crystal & system & theory & remark & result \\
\hline
Ruddlesden-Popper Sr3Ti2O7 & (001) film clamped to the lattice of SrVO3, space group Ccce, the ideal Ruddlesden-Popper cell's axes a ≤ b & r²SCAN+rVV10 & this method missed its lab check; r2SCAN+rVV10 missed a lab check of how strain shifts anatase's soft mode & soft-mode wavenumber along a 167 cm⁻¹; soft-mode frequency along the b axis 167 cm⁻¹; ω_soft (E ∥ c) 200 cm⁻¹; relative contribution of the soft mode to the lattice dielectric constant along a 0.23; ratio of the soft-mode dielectric strength to the ionic permittivity along b 0.23; soft-mode fraction of the ionic dielectric constant along c 0.39 \\
pristine TiN(100) & bis(ethylcyclopentadienyl)ruthenium adsorbed on a full inhibitor layer of trichloro(propyl)silane (bound by Si(nPr)Cl3 → SiC3H7Cl2* + Cl*; 1.7 per nm²), surface cell area 1.78 nm² & rev-vdW-DF2//r²SCAN+rVV10 & not checked against measurements & energy change on adsorption of the intact molecule (negative if bound) -0.80 eV \\
aqueous oxidation of the Si-H bond of SiH(SiH3)2-H (a cluster model of silicon) by H2O2 with NH3 & stepwise oxidation by 1 molar preassociated etchant with 3 added explicit waters & r²SCAN-D4/SMD//B3LYP-D4 & this method missed its lab check & reactant-complex free energy at 25 °C, referenced to the free reactants 27.2 kJ/mol; free energy of the Si–O bond-forming transition state TS1 relative to the isolated reactants at 25 °C 55.8 kJ/mol; Gibbs free energy change for forming the intermediate adduct from the separated reactants at 25 °C 49.6 kJ/mol; ΔG(isolated reactants → TS2) at 25 °C (H-O forms while Si-H and O-O break in TS2) 66.1 kJ/mol; Gibbs energy ΔG of the post-reactive complex relative to the reactants at infinite separation (25 °C) -385.3 kJ/mol \\
amorphous In-Ga-Zn-O (In:Ga:Zn = 1:3:6) & Ga atom (bonded to 4 O; 2.68 Å from the defect) at an O vacancy (charge +2; the missing O was bonded to 1 In, 1 Ga and 1 Zn; nearest metals Ga at 2.3 Å, Zn at 2.4 Å, In at 2.5 Å, Ga at 2.7 Å and Zn at 3.2 Å) & DFT (r2SCAN) & such values missed their lab check; a learned potential made the glass; the sign means little, as η is near 1 & ⁷¹Ga quadrupole coupling constant (C_Q) 13.3 MHz; electric field gradient asymmetry parameter 0.94 \\
ZrO2 (polar orthorhombic Pca2₁) doped with Ba on 3.12% of the cation sublattice and charge-balanced by vacancies on 1.56% of O sites & (001)-oriented film at +2% epitaxial strain, biaxial, one Zr31BaO63 special quasirandom structure, uniform switching in which polar layers become spacers and vice versa & r²SCAN+rVV10 & - & average anion displacement relative to the cations 0.483 Å; average dynamical charge per anion along the switching path -1.88 e \\
reaction Ru(CH3C(O)CC(CH3)O)(acac)(CO)2* → Ru(acac)(CO)2* + CH3C(O)CC(CH3)O* on Ru/Si-terminated CsCl-type RuSi(110) & acac: acetylacetonate & rev-vdW-DF2 & - & Ru-O separation at the saddle point for the dissociating bond 2.25 Å; imaginary frequency of the transition state (magnitude, rigid slab) 97 cm⁻¹; net Bader charge on the adsorbate in the activated complex -2.45 e; zero-point vibrational energy correction to the forward reaction barrier -0.01 eV \\
gas-phase dissociative ionization e⁻ + CoEt(CO)3 → CoEt(CO)2 + CO⁺ + 2 e⁻ & - & B2GP-PLYP-D3(BJ)//ωB97X-D3(BJ) & not checked against measurements & thermochemical reaction threshold ΔE(0 K) 15.55 eV \\
Ir(111)/double-layer graphene coincidence interface containing N & 1 solute atom/0.83 nm², supercell matching 13:16 surface cells, rotation θ = 13.9°, ε(graphene) = -0.5%, -0.5% & r²SCAN+rVV10 & not checked against measurements; an idealized interface, with no sites tried inside the graphene & minimum segregation energy over all sites, relative to an interstitial site in bulk Ir (negative if bound) -3.04 eV \\